Simulation summary

HfTeH2 (space group R3m), (11-20) surface, 5.3 Å film
functional: LDA
remark: doubtful: it includes the strain energy of another functional's geometry
surface energy γ: 1.0 J/m²

monoclinic LaBiO2Se (space group P2_1/m, No. 11), (010)-oriented surface, 8.1 Å thick
functional: HSE12s
theoretical minimum direct energy gap: 3.126 eV

C15 TaV2 (space group Fd-3m, No. 227), Zr-for-Ta substitution, 1 in every 8 substituted
functional: r²SCAN
unit-cell parameter a: 7.137 Å
doped-site bond distance d_avg, averaged over the 16 nearest neighbours: 3.029 Å
volumetric strain based on volume per atom: 1.180 %

tetragonal WPtAu (space group P4/nmm, No. 129), (101)-oriented surface, 8.1 Å thick
functional: vdW-DF-cx
E_vac − E_F: 5.2 eV

PuGa3 (space group P63/mmc), Pb substituting for Ga, 1 in 18
functional: r²SCAN
remark: not the ground state
density of electronic states g(E) within roughly 0.4 eV on either side of the Fermi level: 0.794 states/eV per atom
degree of spin polarisation around E_F: 58.27 %
M_tot per cell: 30.94 μ_B
max. atomic spin moment m_s: 5.078 μ_B

monoclinic Cu2HgGeS3Se (space group Cm, No. 8), (010)-oriented surface, 7.8 Å thick
functional: HISS
remark: doubtful: it includes the strain energy of another functional's geometry
surface energy γ: 0.4 J/m²

CuAl2-type Ta2Ni (space group I4/mcm, No. 140), Pt-for-Ni substitution, 1 in every 8 substituted
functional: GGA-PBEsol
energy of substitution: -0.6 eV

monoclinic Hf2MoO6 (space group C2/m, No. 12)
functional: PBEsol+DMFT
largest persistent d-electron local moment in the paramagnet: 1.774 μ_B
highest instantaneous on-site magnetic moment of the d electrons: 2.178 μ_B

tetragonal MnCo4 (space group I4/m, No. 87), (110)-oriented surface, 3.9 Å thick
functional: r²SCAN
density of electronic states g(E) within roughly 0.2 eV on either side of the Fermi level: 0.689 states/eV per atom
degree of spin polarisation around E_F: -65.58 %
max. atomic spin moment m_s: 3.569 μ_B

tetragonal Fe5Co4 (space group I4/mmm, No. 139), (100)-oriented surface, 8.4 Å thick
functional: r²SCAN
theoretical E_gap: 0.0 eV

monoclinic Bi4S5Se (space group C2/m, No. 12), (010)-oriented surface, 8.1 Å thick
functional: GGA-PBEsol
valence band maximum below the vacuum level: 5.4 eV

orthorhombic Nb2W2Mo (space group Fmm2, No. 42)
functional: LDA
density of electronic states g(E) within roughly 0.2 eV on either side of the Fermi level: 0.546 states/eV per atom